First-principles data

When BiAlPAs (Pmm2) is calculated with rVV10 (remark: doubtful: it includes the strain energy of another functional's geometry), the formation enthalpy is -0.04 eV per atom.
We ran SOGGA on ZnSiO3 (Pmma) (remark: doubtful: it includes the strain energy of another functional's geometry) and found that its formation enthalpy is -2.17 eV per atom. When ZnSiO3 (phase not stated) is measured, the formation enthalpy is -294.6 kcal/mol (298 K).
We ran HSE06 on trigonal ZrTa₃Si₂C₆ (P3m1, trigonal) (remark: doubtful: it includes the strain energy of another functional's geometry) and found that its formation enthalpy is -0.03 eV per atom.
We ran vdW-DF2 on hexagonal Sn₃Se₂Te₄ (P-6m2, hexagonal) (remark: doubtful: it includes the strain energy of another functional's geometry) and found that its formation enthalpy is 0.09 eV per atom.
When tetragonal Hf₅Fe₄Ge (P4/mmm, tetragonal) is calculated with r²SCAN (remark: doubtful: the cells may be in different spin or electronic states, so their differences needn't come from the stated change), the formation enthalpy is -0.13 eV per atom.
When monoclinic Ca₂Lu₃ScO₈ (Cm, monoclinic) is calculated with HSE06, the formation enthalpy is -3.46 eV per atom.
When InLu5N6 (C2/m) is calculated with r²SCAN, the formation enthalpy is -1.71 eV per atom.
We ran PBEsol on monoclinic Ca₃Y₃As₂PS₃ (Cm, monoclinic) and found that its formation enthalpy is -1.83 eV per atom.